Calculated properties

- a-In–Ga–Zn–O with cation ratio In:Ga:Zn = 3:1:2, O atom (bonded to 2 In and 1 Ga; 3.32 Å from the defect) at an O vacancy with one H 2.8 Å away (charge -1; as H on metal; the missing O was bonded to 1 In, 1 Ga and 2 Zn; the metals nearest to the vacant site are Ga at 1.5 Å, In at 1.8 Å, Zn at 2.7 Å, Zn at 2.9 Å and Zn at 3.0 Å): LAK on r2SCAN geometries (remark: such values missed their lab check; a learned potential made the glass; it may ionize in a larger cell; metals trap two of the electrons, and in HSE06 such forms are almost never as stable as charge +1) C_Q(¹⁷O) 5.34 MHz
- pristine Cu(111), N atom (bonded to 2 H and C, and to Cu of the surface) of intact adsorbed tBuNH2, adsorbed at an areal density of 1.14/nm²: RPBE ΔSCF on r2SCAN+rVV10 geometries (remark: its lab check passed, but had no case like this) EB(N 1s) (EF = 0, calibrated to one experimental line) 399.54 eV